Computed values

Formula; Symmetry; System; Functional; Remark; Result
AlTaO4; I41md; (110) surface, 9.2 Å film; rSCAN; -; conduction band minimum below the vacuum level 4.92 eV
ordered Ga0.8Al0.2As (010) surface; Cm; 6.0 Å film; LDA; -; "mean NN distance 2.430 Å; vertical distance between the film's topmost and bottommost nuclei 4.466 Å; shortest interatomic distance d_min 2.415 Å"
NaLiC2; C2; Ba substituting for Na (14-fold site), 1 in 6; LDA; doubtful: a missing or small moment may come from starting with too little spin, or none; "total spin magnetic moment of the cell 0.000 μ_B; maximum atom-resolved spin moment 0.000 μ_B"
intermetallic Mg14HfSn; Amm2; neutral magnesium vacancy (site 5 of 7), 32-atom cell, from the pure elements; MACE-MPA-0 (machine-learned potential); -; E_form 0.89 eV
CdHgSSe (11-20) surface; R3m; 8.6 Å film; HSE; -; calculated direct band gap 1.823 eV
ordered Ta0.25Nb0.75N; P-6m2; neutral nitrogen vacancy (next to 4 Nb and 2 Ta), 24-atom cell, from the pure elements; GGA-PBE; doubtful: it includes the strain energy of another functional's geometry; E_form 4.36 eV
CdP2S6Sn; R-3; two-dimensional crystal, 2 layers; LDA; -; calculated direct band gap 1.664 eV
intermetallic Ba2AgAuBi2 (11-20) surface; P-6m2; 7.5 Å film; GGA-PBE; doubtful; density of states N(E) averaged over approximately E_F ± 0.2 eV 0.178 states/eV per atom